compound	space group	system	method	result
ordered Sr3.5Ca0.5PdO6	R32, No. 155	-	r²SCAN	mean phonon frequency (Sr) 146 cm-1; mean phonon frequency (Ca) 254 cm-1; mean phonon frequency (Pd) 256 cm-1; mean phonon frequency (O) 378 cm-1
cubic BaSnO3	Pm-3m	holes	HSE06 + SOC	Seebeck coefficient at 300 K (doping 1e+18 per cm³) 729 μV/K; Seebeck coefficient at 300 K (doping 1e+19 per cm³) 531 μV/K; Seebeck coefficient at 300 K (doping 1e+20 per cm³) 334 μV/K; Seebeck coefficient at 300 K (doping 1e+21 per cm³) 150 μV/K